[DFT (r2SCAN)] KBa7W8O32 [P1], (032) surface (remark: may be polar): surface formation energy = 0.49 J/m^2
[r²SCAN+rVV10] MgCoOS (10-10) [P6₃mc, no. 186]: surface formation energy = 0.80 J/m^2
[r²SCAN+rVV10] 27R-SiC [R3m], (0001) surface (remark: may be polar): surface formation energy = 4.52 J/m^2; vs observed: SiC (hexagonal, P63mc): mean surface energy = 3 J/m²
[DFT (r2SCAN)] K3TiS3 [C2/m], (001) surface: surface formation energy = 0.38 J/m^2
[DFT (r2SCAN)] RuIr7 [Fm-3m], (111) surface: surface formation energy = 2.58 J/m^2
[r²SCAN+rVV10] SrCu₂Ga (11-26) [R-3m, no. 166]: surface formation energy = 1.13 J/m^2
[DFT (r2SCAN)] Hf₂Ti₃Si₄ (1 0 1) [P2₁/c, no. 14]: surface formation energy = 2.35 J/m^2
[DFT (r2SCAN)] Zr₂Mn₃Ni (10-14) [R-3m, no. 166]: surface formation energy = 2.10 J/m^2
[r²SCAN+rVV10] HgIn₄Te₃ (0 1 0) [P2/c, no. 13]: surface formation energy = 0.40 J/m^2
[r²SCAN+rVV10] Y₄AlN₃ (10-12) [P6₃/mmc, no. 194]: surface formation energy = 1.63 J/m^2
[DFT (r2SCAN)] Ga₄SnSb₂Te (1 1 2) [I-42m, no. 121] (remark: may be polar): surface formation energy = 0.62 J/m^2
[DFT (r2SCAN)] MgCd7Al8Sb8Te8 [P1], (-411) surface: surface formation energy = 0.44 J/m^2
[DFT (r2SCAN)] CdZnGe2Sb4 [I-4], (110) surface: surface formation energy = 0.52 J/m^2
[DFT (r2SCAN)] YRhO₃ (1 2 1) [Pnma, no. 62]: surface formation energy = 1.79 J/m^2
[DFT (r2SCAN)] Rb₃Ta(O₂)₄ (1 1 0) [I-42m, no. 121] (remark: may be polar): surface formation energy = 0.52 J/m^2
[DFT (r2SCAN)] La₇LuAg₈O₁₆ (1 2 3) [P-1, no. 2]: surface formation energy = 0.58 J/m^2